Simulation summary

At the PBEsol level, GeSi13 [Cm] (-0.8% uniaxial strain along [010]) shows a volume per atom of 20.2 Å³ per atom. At the PET-MAD-S 1.6 (machine-learned potential) level, Hf6SnBi2 [P-62c] shows a volume per atom of 22.8 Å³ per atom. At the PBEsol level, Sc6MoO12 [R-3] shows a volume per atom of 11.1 Å³ per atom. At the RPA@r2SCAN level, VRe [P21/m] shows an energy per atom referenced to the Imma structure of 41.04 meV atom⁻¹. At the SevenNet-0 (machine-learned potential) level, Zr3IrCoNiAl3 [P-6] (+2.4% biaxial strain in the (0001) plane) shows an E(ε) − E(0) of 2.094 meV atom⁻¹ and a mean in-plane stress σ∥ (positive = tensile) of 0.918 GPa. At the r2SCAN level, ordered Ca4Mg2.5Zn0.5 [Cmmm] (at 4 GPa) shows a crystallographic density Dx of 2.122 g cm⁻³, a mean distance to the closest neighbouring atom of 3.164 Å, a minimum first-shell distance around Zn of 3.161 Å, a longest Zn bond length in the first coordination shell of 3.162 Å and a relative change in volume ΔV/V0 of -12.11 %. At the LDA level, K2PdF3Br [Amm2] (remark: doubtful: it includes the strain energy of another functional's geometry) shows an E_form of -2.11 eV atom⁻¹. According to SevenNet-l3i5 (machine-learned potential), Pt4CoCu5 [C2/m] has a GH of 54.05 GPa, an isotropic Young's modulus in the Voigt–Reuss–Hill (VRH) scheme of 147.4 GPa, a Poisson's ratio (Hill) of 0.364, an aggregate compressional wave velocity VP of 4.175 km s⁻¹, a polycrystalline transverse sound velocity of 1.933 km s⁻¹ and an elastic Debye temperature θD of 273.7 K. According to PBE0-1/3+SOC, C4H11NO2Te [Pmn21] has a calculated minimum vertical band gap of 5.522 eV. At the r2SCAN level, Pb4Ga4GeS12 [P-421c] (+3.6% biaxial strain in the (001) plane, other dimensions held) shows a lowest zone-center optical phonon frequency (negative if imaginary) of 24.06 cm-1. According to BEEF-vdW, LaPdPb2 [Cmcm] has a D(E) averaged from about 0.2 eV below to about 0.2 eV above EF of 0.493 states/eV per atom. According to HSE06, Na2LuScTe4 [P2/m] has a calculated minimum vertical band gap of 1.651 eV. According to PBEsol+DMFT, Co5PdAl6 [Cmmm] (+1.5% uniaxial strain along [010], other dimensions held) has a largest long-lived d-shell local moment in the paramagnetic state of 0.292 μB, a maximum short-time (τ = 0) d-shell moment of 1.347 μB and a quasiparticle mass enhancement 1/Z of 1.549. At the PBEsol level, Sr4ZnO5 [I4/m] (remark: doubtful) shows a reciprocal of the direction-averaged inverse hole effective mass of 1.455 mₑ. According to GFN1-xTB (tight binding), ordered GaSb0.25P0.75 [P63mc] has a GH of 33.72 GPa, an isotropic Young's modulus in the Voigt–Reuss–Hill (VRH) scheme of 86.51 GPa, an elastic stiffness constant C11 of 114.6 GPa, an elastic stiffness constant C12 of 47.25 GPa, an elastic stiffness constant C13 of 34.43 GPa and an elastic stiffness constant C33 of 136.6 GPa. According to PBEsol, Dy4SnSiS2 [I-4m2] has a magnetic moment of 2.39 μB per atom.